First-principles data

Compound & Space group & Case & Functional & Remark & Result \\
\hline
hexagonal Cu5Ni3Pt2 & P-6m2 & Au-on-Ni substitution (site 2 of 2), 11.1% Au-doped & DFT-r2SCAN & doubtful: the cells may be in different spin or electronic states, so their differences needn't come from the stated change & spin polarization near EF -22.77 %; net spin magnetic moment per cell 1.405 μ_B \\
BaMg2SbBi & P3m1 & P substituting for Sb, 1 in 9 & vdW-DF-cx & doubtful: it includes the strain energy of another functional's geometry & ΔE_sub -0.13 eV \\
tetragonal Al3Ag5 & P-4m2 & neutral missing Ag atom (site 3 of 4), 32 atoms per supercell & DFT-PBEsol & - & DOS near EF (about ±0.4 eV) 0.284 states/eV per atom \\
YZrZn2 & P4/mmm & (110) surface, 7.2 Å film & DFT-HSE06 & - & DOS near EF (about ±0.2 eV) 0.870 states/eV per atom \\
triclinic Sr8SiGe3O16 & P1 & - & sX-LDA & doubtful: it includes the strain energy of another functional's geometry & formation energy referenced to the P21/c phases of Sr2SiO4 and Sr2GeO4 3.065 meV per atom \\
rhombohedral Ni9W4 & R-3m & neutral missing W atom (16-fold site), 52 atoms per supercell & DFT-PBEsol & - & DOS near EF (about ±0.4 eV) 1.207 states/eV per atom \\
Zr5AlC2 & P-6m2 & Pb substituting for Al, 1 in 4 & DFT-r2SCAN & - & DOS near EF (about ±0.4 eV) 0.477 states/eV per atom \\
cubic InTe & Fm-3m & - & DFT-HSE06 & doubtful & DOS near EF (about ±0.4 eV) 0.442 states/eV per atom \\
Ta2NbP3 & - & (10-10) film, about 10 Å thick ({11-20} on the underlying hexagonal axes), with Ti for the outermost Ta & DFT-HSE06 & - & work function φ 3.93 eV \\
monoclinic LaSe2 (0 0 1) surface & P2_1/c & film thickness 4.2 Å & DFT-PBEsol & - & calculated direct gap Eg,dir 2.011 eV \\
PdTl2F6 & P-3m1 & - & DFT-r2SCAN & - & cell volume per atom 15.9 Å³/atom \\
β-MoB (1 0 0) surface & - & film thickness 6.3 Å & DFT-PBEsol & - & surface energy 4.11 J/m² \\
tetragonal Sn2Pb3SeTe4 & I4/mmm & - & DFT-r2SCAN & - & cell volume per atom 32.8 Å³/atom \\
Zr3InC & Cmcm & Ga substituting for In, 1 in 6 & r2SCAN+SOC & - & DOS near EF (about ±0.4 eV) 0.597 states/eV per atom \\
hexagonal CuYbSb & P6_3/mmc & Pd-on-Cu substitution, sublattice concentration 1/8 & DFT-r2SCAN & doubtful & ΔE_sub -1.02 eV \\
ScHfIr2 & I4/mmm & (100) surface, 4.4 Å film & optB88-vdW & - & DOS near EF (about ±0.2 eV) 0.620 states/eV per atom \\
orthorhombic VMgO3 (1 1 0) surface & Cmcm & film thickness 4.7 Å & DFT-HSE06 & - & highest spin magnetic moment among all atomic sites 0.642 μ_B \\
InScS3 & - & La-on-Sc substitution in a sheet, sublattice concentration 1/4 & SCAN & doubtful & EA 4.38 eV \\
MnPd5As & P4/mmm & - & DFT-r2SCAN & - & unit-cell edge length a 3.961 Å; length of lattice vector c 6.946 Å \\
monoclinic ZnAgAu6Sr2 & C2/m & neutral Zn self-interstitial, 30 atoms per supercell & DFT-PBEsol & - & DOS near EF (about ±0.4 eV) 0.346 states/eV per atom \\
triclinic TiZrSi4 (0 1 0) surface & P-1 & film thickness 5.0 Å & PET-OMat-S (machine-learned potential) & - & surface energy 1.45 J/m² \\
orthorhombic Al3CuCoRh (0 1 0) surface & Amm2 & film thickness 10.4 Å & rev-vdW-DF2 & - & work function φ 4.92 eV \\
orthorhombic Ge5Si3C2 (0 1 0) surface & Imm2 & film thickness 7.3 Å & HISS & - & DOS near EF (about ±0.2 eV) 0.143 states/eV per atom \\
tetragonal PtCo2Te4 & I4_1/amd & P-on-Te substitution, sublattice concentration 1/16 & DFT-HSE06 & doubtful: it includes the strain energy of another functional's geometry & ΔE_sub 0.79 eV \\
orthorhombic IrSbS (1 0 0) surface & Pca2_1 & film thickness 6.0 Å & DFT-PBEsol & - & E_vac − E_VBM 4.81 eV \\
tetragonal InPd6Fe & P4/mmm & Zn-on-In substitution, sublattice concentration 1/4 & DFT-r2SCAN & - & ΔE_sub 0.60 eV \\
tetragonal Fe3YBa2O8 & P4/mmm & Br-on-O substitution (site 1 of 3), 12.5% Br-doped & optB86b-vdW & not the ground state & DOS near EF (about ±0.4 eV) 0.441 states/eV per atom; spin polarization near EF -69.08 %; net spin magnetic moment per cell 12.91 μ_B; highest spin magnetic moment among all atomic sites 3.612 μ_B \\
trigonal Sc3Si5 & P31m & - & HISS & - & DOS near EF (about ±0.4 eV) 0.300 states/eV per atom \\
LiBaBO3 & P21/c & - & B3LYP & - & calculated max. energy gap near EF 6.390 eV; calculated ε(lowest unoccupied) − ε(highest occupied) 6.390 eV \\
Sr2AlNbO6 & Fm-3m & Cr substituting for Nb, 1 in 4 & LC-ωPBE & - & net spin magnetic moment per cell 1 μ_B; highest spin magnetic moment among all atomic sites 1.314 μ_B \\
monoclinic NbAsSe5 & P2_1/m & two-dimensional structure, 1L & DFT-r2SCAN & - & work function φ 4.78 eV \\
orthorhombic HgCd4SSe4 (1 0 0) surface & Imm2 & film thickness 4.3 Å & HISS & - & calculated band gap Eg 2.80 eV \\